## pristine Rh(111), surface Rh atom (bonded to 9 Rh, and to Si of the adsorbate; 0.1 Å above the adsorbate-free surface's top heavy atom; one of 2 alike) beside intact adsorbed SiCl2, coverage 1.01 per nm²
r2SCAN ΔSCF on r2SCAN+rVV10 geometries results
remark: its lab check passed, but had no case like this; at best metastable, as a reacted form is lower
rhodium 3d5/2 electron binding energy below the Fermi level after calibration against a single experimental peak: 307.01 eV
ΔBE(Rh 3d5/2) vs. the substrate peak: -0.21 eV
initial-state component of the Rh 3d5/2 binding energy shift with respect to the substrate line: -0.45 eV
Rh 3d5/2 final-state shift vs. the substrate line: 0.24 eV